First-principles data

ordered W0.75Mo0.25Se1.25S0.25Te0.5 (No. 6) was studied in DFT (PBE) (remark: doubtful: it includes the strain energy of another functional's geometry), where its mixing energy relative to W3MoS6Te2 and W3MoSe6Te2 in the Pm structure equals 8.327 meV/atom.